First-principles data

formula  symmetry  case  functional  result
4H-SiC  P63mc  Ni on Si's site, 4H polytype, charge -2, spin 1, on the hexagonal site of Si, about C3v symmetry, nucleus: Si with 4 C at 1.83 to 1.91 Å, 3.06 Å from the atom with the most spin, mean of 6 alike  r2SCAN on HSE06 geometries  net unpaired spin inside the atomic Voronoi polyhedron 0.013 electrons
α-quartz SiO2  P3221  N on O's site next to interstitial F, charge +1, spin 1/2, about C1 symmetry, nucleus: Si with 3 O at 1.58 to 1.59 Å and 1 N at 1.85 Å, 1.85 Å from the atom with the most spin  r2SCAN on HSE06 geometries  net unpaired spin inside the atomic Voronoi polyhedron -0.007 electrons
silicon-I  -  substitutional carbon paired with substitutional antimony (C_Si–Sb_Si), charge 0, spin 1/2, about C3v symmetry, nucleus: Si with 4 Si at 2.36 Å, 8.08 Å from the atom with the most spin, mean of 3 alike  HSE06  net unpaired spin inside the atomic Voronoi polyhedron 0.014 electrons; s-orbital spin population in the atom's PAW sphere 0.002 electrons; PAW-sphere p spin population of the atom 0.003 electrons
beta-silicon nitride  -  silicon vacancy defect (v_Si), charge -3, spin 1/2, about Cs symmetry, nucleus: Si with 4 N at 1.66 to 1.74 Å, 1.66 Å from the atom with the most spin  r2SCAN on HSE06 geometries  net unpaired spin inside the atomic Voronoi polyhedron 0.002 electrons
m-hafnia  -  native hafnium interstitial (Hf_i), charge +1, spin 1/2, about C1 symmetry, nucleus: Hf with 7 O at 2.04 to 2.25 Å, 5.26 Å from the atom with the most spin  HSE06  net unpaired spin inside the atomic Voronoi polyhedron 0.006 electrons; d-projected spin magnetization within the atom's PAW sphere 0.005 electrons
bixbyite In2O3  Ia-3  interstitial F next to interstitial F, charge -1, spin 1/2, about C1 symmetry, nucleus: F with 2 In at 2.12 to 2.16 Å and 1 O at 2.31 Å, part of the defect, 2.31 Å from the atom with the most spin  HSE06  net unpaired spin inside the atomic Voronoi polyhedron 0.056 electrons; s-orbital spin population in the atom's PAW sphere 0.001 electrons; PAW-sphere p spin population of the atom 0.054 electrons
monoclinic HZO (HfZrO4)  Pc  oxygen vacancy defect paired with hydrogen in an interstitial position (v_O–H_i), polar orthorhombic phase, Hf and Zr in alternate (001) planes, charge -2, spin 1/2, on the O site with 1 Hf and 2 Zr at a mean 2.11 Å, about C1 symmetry, nucleus: Zr with 1 H at 2.10 Å and 6 O at 2.10 to 2.75 Å, 3.17 Å from the atom with the most spin  PBEsol on HSE06 geometries  net unpaired spin inside the atomic Voronoi polyhedron 0.273 electrons